Simulation summary

crystal & symmetry & system & theory & remark & isotropic ¹³⁹La hyperfine coupling a [MHz] & axial ¹³⁹La hyperfine coupling b (A∥ = a + 2b) [MHz] \\
\hline
hexagonal La2O3 & P-3m1 & N on O's site next to Si on La's site, charge +3, spin 1/2, on the O site with 4 La at a mean 2.39 Å, about C1 symmetry, nucleus: La with 7 O at 2.33 to 2.80 Å and 1 N at 3.01 Å, 3.01 Å from the atom with the most spin & PBEsol on HSE06 geometries & the isotropic part lacks core polarization & -11.1 & -2.13 \\